DFT results

Task: estimate the GGA-PBEsol result for a (10-10) slab of Li5Bi [R32] (9.1 Å slab).
Answer: N(E) within ~0.2 eV of EF 0.357 states/eV per atom